DFT results

We ran r2SCAN+rVV10 on monoclinic LiSn4Te5 in C2/m and found that its density is 6.22 g/cm³, its energy above competing phases is 4 meV/atom, its cohesive energy is 3.20 eV/atom and its states at Fermi level is 0.35 per eV per atom.

When rhombohedral Sc3SiTe2 in R-3m is calculated with r2SCAN, the volume is 24.0 Å³ per atom.

When a (-113)-oriented surface of triclinic W11Al4 in P-1 is calculated with r2SCAN, the work function is 4.86 eV.

We ran r2SCAN on monoclinic Hf2Fe7 in C2/m and found that its formation energy is -0.15 eV per atom.

When tetragonal Sc6Rh5 in I4/mmm is calculated with r2SCAN, the volume is 17.2 Å³ per atom.

We ran r2SCAN on monoclinic Ba3Hg8Sn3 in C2/m and found that its shear modulus is 12 GPa and its Young's modulus is 31 GPa.

When orthorhombic SrSnO3 in Pnma is calculated with r2SCAN, the electronic permittivity by r2SCAN is 3.97.

We ran r2SCAN on orthorhombic Sr3MoN4 in Pbca and found that its shear modulus is 32 GPa and its Young's modulus is 83 GPa.